{"compound": "silicon(IV) selenide (SiSe2)", "space_group": "Pna21", "method": "r2SCAN+rVV10", "electron DOS mass [m0]": 2.89, "lightest principal electron mass [m0]": 0.39, "electron effective mass in the heaviest direction [m0]": 4.56, "CB to CB+1 separation ΔE at the CBM k-point [eV]": 0.53, "hole DOS mass [m0]": 1.90, "lowest hole effective mass in any crystal direction [m0]": 0.57}
{"compound": "HfZrH2", "space_group": "Pmmm", "method": "r2SCAN", "maximum phonon frequency ω_max at the Gamma point (no NAC) [cm-1]": 1347, "minimum optical vibrational frequency [cm-1]": 131, "ν(H) for oscillation in unison with its own images [cm-1]": 1259}
{"compound": "Nb3Te2", "space_group": "I4/mmm", "method": "r2SCAN+rVV10", "transport spin polarization (negative if minority spins dominate) [%]": 0.0, "rms electron velocity at the Fermi level [10⁵ m/s]": 5.45, "ω_p,min over all directions [eV]": 1.53, "ρ_0λ [10⁻¹⁶ Ω m²]": 17.5, "ρλ figure of merit along the optimum axis [10⁻¹⁶ Ω m²]": 12.4, "(ρλ)_max (worst axis) [10⁻¹⁶ Ω m²]": 95.1}
{"compound": "Bi3SbTe2Se4", "space_group": "R3m", "method": "HSE06", "theoretical bandgap [eV]": 1.03}
{"compound": "Ag2YBiS4", "space_group": "R-3m", "method": "PBE", "E_f [eV/atom]": -0.77}
{"compound": "CsAu3Te2", "space_group": "P-3m1", "method": "HSE06", "theoretical bandgap [eV]": 2.47}
{"compound": "Ta2V3Os", "space_group": "R-3m", "method": "isotropic Eliashberg theory in PBEsol", "superconducting critical temperature T_c from the isotropic Eliashberg equations [K]": 0.3}
{"compound": "TlOBr", "space_group": "Pmmn", "method": "HSE06", "theoretical smallest direct gap [eV]": 1.76}